Simulation summary

reaction Ru(PhEt)(chd)* → Ru(cyclo[CH2CHCHCHCHCH])(PhEt)* + H* on Ru(0001) precovered with 0.6 PhEt per nm², 1.59 nm² cell, PhEt: ethylbenzene, chd: 1,3-cyclohexadiene by harmonic transition-state theory on r2SCAN+rVV10//rev-vdW-DF2 (remark: the same calculation in rev-vdW-DF2 missed its lab check on clean surfaces' barriers; may be too fast, as any rise to the separated fragments isn't counted) → log10 of the forward rate coefficient in s⁻¹ at 200 °C 1.6, log10 of the forward rate coefficient in s⁻¹ at 300 °C 3.6, log10 of the forward rate coefficient in s⁻¹ at 400 °C 5.0
the gas-phase insertion AlH(CH3)2 + SiCl2 → AlH(SiCl2CH3)(CH3) by ωB97X-D3(BJ) → q_Hirshfeld(Al) in the product 0.46 e, q_Hirshfeld(Si) in the product 0.21 e
an extra Ru atom in amorphous SiOCN with 11% H, charge -1, Fermi level at mid-gap, mean over cells' lowest sites by r2SCAN meta-GGA (remark: not checked against measurements; the glass is a bond-switching model) → incorporation energy with respect to bulk Ru 3.37 eV, solution energy with a gas-phase Ru atom as reference -2.90 eV
gas-phase ion-pair formation e⁻ + SiMe3(NHSiMe3) → SiMe2(NHSiMe3)⁺ + CH3⁻ + e⁻ by PBE0-D3(BJ)//ωB97X-D3(BJ) (remark: not checked against measurements) → 0 K thermochemical threshold energy 9.30 eV
Al(CH3)3 adsorbed on Al/Ni-terminated NiAl(110) precovered with 1.8 (Cp) per nm², 1.64 nm² cell by r2SCAN+rVV10//rev-vdW-DF2 (remark: the same calculation in rev-vdW-DF2 missed its lab check on clean surfaces) → adsorption energy ΔE_ads (exothermic negative) -0.83 eV
AlN(10-10), with one NH2 on each top Al and one H on each top N, reaction N-H* + MgCp2 → N-Mg(C5H5)* + CpH (first ligand exchange), 0.93 nm² cell by HSE06-D3(BJ)//r2SCAN+rVV10 (remark: r2SCAN+rVV10 missed its lab check on barriers; a higher saddle may lie on the way) → E_a from the adsorbed state 1.07 eV, ΔE_TS with reactants at infinite separation as reference -0.26 eV, reverse barrier height with respect to the products in their adsorbed state 0.19 eV, energetic span δE, max(E_j − E_i) with state j after state i, desorption included 1.36 eV
three-Ga-backed N dangling-bond trap near SiO2 on polar-face GaN, distance from interface 2 1.1 Å, within GaN, (000-1) N-face in contact with SiO2 by HISS (remark: one site in one model; the same calculation in HSE06 failed its lab check on Si and SiC) → (+1/0) charge transition level above the VBM of GaN 0.00 eV, (0/-1) charge transition level above the VBM of GaN 2.25 eV
TiC(001)/P4mm-BaTiO3(001)/TiC(001) capacitor under short-circuit boundary conditions, 16 cation planes thick, ending in TiO2 below and BaO above, rock-salt TiC strained to fit the film, abrupt single-domain model, polarized away from the top interface, planes counted from the interface that the polarization points away from by r2SCAN+rVV10 (remark: not checked against measurements; the electrode is strained by up to 8.2%) → Bader charge averaged over the cations in cation plane 7 1.56 e, Bader charge averaged over the cations in cation plane 8 2.28 e, Bader charge averaged over the cations in cation plane 9 1.56 e, Bader charge averaged over the cations in cation plane 10 2.28 e, Bader charge averaged over the cations in cation plane 11 1.56 e, Bader charge averaged over the cations in cation plane 12 2.28 e
the aqueous conversion of [Zr(C2H4NO2)2(OH)2(H2O)] (capped octahedral, singlet, ligand bound by 2 amine N and 2 carboxyl O) to [Zr(C2H4NO2)(C2H5NO2)(OH)3] (octahedral, singlet, ligand bound by 1 amine N and 2 carboxyl O, protonated at amine N), balanced by liquid water; ligand, in any protonation state: glycinate by LC-ωPBE-D3(BJ)/SMD//B3LYP-D4 with no outer waters (remark: not checked against measurements) → ΔG° at 25 °C 0.2 kJ/mol
tetragonal (P42/nmc) Hf0.5Zr0.5O2 with Ge on 3.12% of the cation sites, stress-free, one quasi-random Zr16Hf15GeO64 cell by r2SCAN+rVV10 (remark: this method missed its lab check; functionals disagree widely) → mean static relative permittivity at constant strain 50.0, lowest principal clamped static permittivity ε^S 18.6, intermediate principal low-frequency dielectric constant at constant strain, ionic plus electronic 65.6, largest principal static ε_r at constant strain 65.8
amorphous InGaZnO_x (In/Ga/Zn molar ratio 4/1/1), O atom (bonded to 4 In; 2.22 Å from the defect) at an O vacancy (charge 0; the missing O was bonded to 4 In; nearest metals In at 1.7 Å, In at 1.9 Å, In at 2.4 Å, In at 2.7 Å and In at 3.5 Å) by LAK on r2SCAN geometries (remark: such values missed their lab check; a learned potential made the glass; the sign means little, as η is near 1) → ¹⁷O C_Q 1.69 MHz
gas-phase reaction GeMe3(NC4H8) → GeMe3 + NC4H8, NC4H8: pyrrolidino by a collision-limit estimate on PBE0-D3(BJ) (remark: not checked against measurements) → log₁₀ of the upper-bound high-pressure-limit rate coefficient in s⁻¹ at 200 °C -13.0, log₁₀ of the upper-bound high-pressure-limit rate coefficient in s⁻¹ at 300 °C -7.3, log₁₀ of the upper-bound high-pressure-limit rate coefficient in s⁻¹ at 400 °C -3.3
defect complex V_O + 2 F near the heterointerface of an amorphous Al2O3 film on amorphous InGaZn4O7, 2.2 Å from interface 1 on the amorphous InGaZn4O7 side by HSE06 hybrid DFT (remark: one site in one model) → total spin magnetization in charge state 0 0.00 μB
the aqueous cleavage of the Si-Ge bond of SiH2(GeH3)-GeH3 (a cluster model of SiGe) by water (helped by H3PO4), 3 further explicit waters, etchant at 1 mol/L, direct path with no adduct by r2SCAN-D4/SMD//B3LYP-D4 (remark: this method missed its lab check; a structure keeps a stray imaginary mode) → G(intermediate) − G(separated reactants) at 25 °C (bond broken, new group on the center) 118.3 kJ/mol
ALD surface step Cu(CH3N(CH3)CH2CH(CH2)O)* → Cu* + CH3N(CH3)CH2CH(CH2)O* on the Al-terminated θ-CuAl2(001) slab by harmonic transition-state theory on r2SCAN+rVV10//rev-vdW-DF2 (remark: the same calculation in rev-vdW-DF2 missed its lab check on barriers; the surface itself rearranges) → 300 °C reverse rate constant per site at unit coverages, log10(k/s⁻¹) 6.9
nitrogen-doped ZrO2, monoclinic P21/c polymorph, 3.12% anion-site substitution, 1.56% of O sites vacant as compensation, in its most stable orientation for a coherent match to the (001) plane of the polar polymorph under +2% biaxial strain, Zr32O61N2 supercell by r2SCAN meta-GGA (remark: not checked against measurements) → mean static relative permittivity at constant strain 20.1, static relative permittivity perpendicular to the film, strain fixed, long and twofold axes in-plane 22.1, orientationally averaged ε_∞ 4.92, lowest principal clamped static permittivity ε^S 17.3, intermediate principal low-frequency dielectric constant at constant strain, ionic plus electronic 20.9, largest principal static ε_r at constant strain 22.2
Pd_2 cluster adsorbed on Cu(111), lowest-energy structure found, unreacted with the surface by r2SCAN+rVV10 (remark: this method missed its lab check) → cluster binding energy per atom vs. separated adatoms on the surface (positive = bound) 0.18 eV, reaction energy for cluster(N) → cluster(N−1) + isolated adatom, all adsorbed 0.37 eV, energy released per atom on forming the adsorbed cluster from free gas-phase atoms (positive if exothermic) 3.73 eV
SiHI2(a) → SiHI(a) + I(a) on the Si-terminated (111) face of NiSi2 by harmonic transition-state theory on optB88-vdW//rev-vdW-DF2 (remark: the same calculation in rev-vdW-DF2 missed its lab check on barriers) → log10 of the forward rate coefficient in s⁻¹ at 200 °C 6.3, log10 of the forward rate coefficient in s⁻¹ at 300 °C 7.3, log10 of the forward rate coefficient in s⁻¹ at 400 °C 8.1, 300 °C reverse rate constant per site at unit coverages, log10(k/s⁻¹) 6.9
clean anatase TiO2(101) with adsorbed AsH3, 0.86 intact molecules per nm² by r2SCAN+rVV10 (remark: not checked against measurements) → adsorbate binding energy E_b (more negative = stronger binding) -0.57 eV
the Mo-terminated A15 Mo3Si(001) / 7 O atoms per nm² / Mo2Si-terminated A15 Mo3Si(001) junction, listed from the bottom up, close-packed rows parallel by r2SCAN meta-GGA (remark: this method missed its lab check; an idealized interface) → work of separation for the easiest cleavage plane 2.26 J m⁻²
gas-phase insertion reaction of SiF2 with BCl3 giving BCl2SiClF2 by ωB97X-D3(BJ) → ΔS‡(298 K, 1 bar) relative to separated reactants on the singlet surface -147.1 J/(mol K), change in zero-point energy on going from the free reactants to the singlet transition state 1.4 kJ/mol
m-ZrO2 (P21/c) with Si on 6.25% of cation sites, arranged so the dopants fill neighbouring cation planes in turn, the planes normal to the polar phase's b axis, no applied stress or strain, modeled with a Zr30Si2O64 cell by HSE06 on r2SCAN+rVV10 geometries (remark: not checked against measurements; the monoclinic phase is strongly distorted) → calculated E_gap (counting any defect levels) 5.47 eV
pyridine/Ta(110), clean surface, 0.81 intact molecules per nm² by r2SCAN+rVV10 → minimum C-Ta distance between adsorbate C and surface Ta 2.27 Å, minimum N-Ta distance between adsorbate N and surface Ta 2.04 Å, largest change in carbon-nitrogen bond length on adsorption 0.118 Å, largest change in C–C bond distance upon adsorption 0.113 Å, largest change in carbon-hydrogen bond length on adsorption 0.019 Å
SiH2Cl2* → SiHCl2* + H* on Si-terminated C54-TiSi2(111) (8.8 preadsorbed Si/nm²), in-plane cell area 1.36 nm² by r2SCAN+rVV10//rev-vdW-DF2 (remark: the same calculation in rev-vdW-DF2 missed its lab check on clean surfaces' barriers) → E_a from the adsorbed reactant 0.90 eV, reverse activation energy relative to the separately adsorbed products 1.61 eV, TS energy vs. gas-phase reactant 0.54 eV